Computed values

With SevenNet-l3i5+D3(BJ) (machine-learned potential), we obtain for Al5P2As2Sb in Imm2 a ΔEf of -0.4 eV atom⁻¹.